[SCAN+rVV10] RaTe (space group Fm-3m), (001) surface, 10.7 Å film: ionization potential = 4.40 eV
[mBEEF] BeHg3S4 (space group Amm2, #38): formation energy = -0.31 eV/atom